DFT results

Calculations on Fe2 Ge1 O1 [Cmmm] with PBE+U (remark: doubtful: it relaxed to a cell whose proportions differ from the given one's by over 8%) yield an average volume per atom of 15.5 Å³ per atom.

With r²SCAN, we obtain for Ba1 Hg1 Pb1 [C2/m] ((001) biaxial strain, ε = +3%) a unit-cell parameter a of 12.58 Å, a unit cell dimension b of 5.488 Å, a c-axis lattice parameter of 8.664 Å, a volumetric mass density of 8.634 g/cm^3, a mean nearest-neighbour (NN) spacing of 3.223 Å and a smallest first-neighbour distance of lead of 3.122 Å.

With PET-MAD-S 1.6 (machine-learned potential), we obtain for MgZn4S4Se [R3m] (+2.4% biaxial strain in the (0001) plane, other dimensions held) a ΔE vs. the undeformed cell of 11.34 meV atom⁻¹ and an average of the two in-plane principal stresses (tension taken as positive) of 3.497 GPa.

Calculations on Ge1 Si1 [P3m1] with r²SCAN yield an average volume per atom of 21.3 Å³ per atom.

Calculations on Cd1 S1 Se1 Zn1 [Cm] ((010) biaxial strain, ε = +3%) with PET-MAD-S 1.6+D3(BJ) (machine-learned potential) yield a ΔE vs. the undeformed cell of 13.05 meV atom⁻¹ and an average of the two in-plane principal stresses (tension taken as positive) of 3.012 GPa.

Calculations on Ga1 O6 Sc3 [R3] with GGA-PBEsol yield a volumetric mass density of 4.494 g/cm^3, a mean nearest-neighbour (NN) spacing of 2.009 Å, a unit-cell parameter a of 5.245 Å, a c-axis lattice parameter of 13.99 Å and a ⟨d⟩ from the Sc site to its 6 NNs of 2.119 Å.

With r²SCAN+D3(BJ)-ATM, we obtain for Bi1 Cl4 Cu1 [C2/m] a ΔH_f of -0.91 eV per atom.

Calculations on Cd4SSeTe2 [Pm] (at 1.5 GPa) with RPBE yield a harmonic mean of the directional hole effective masses of 0.191 m₀.